Simulation summary

crystal	system	functional	remark	defect level (+1/0) above EV of 4H-SiC [eV]	defect level (0/-1) above EV of 4H-SiC [eV]
C_Si + H near the 4H-SiC/SiO2 interface (polar faces)	in the 4H-SiC, 6.4 Å away from interface 2 with SiO2, C face (000-1)	HISS	one site in one model; the passivant doesn't stay bonded at the defect; the same calculation in HSE06 missed its lab check	1.71	3.05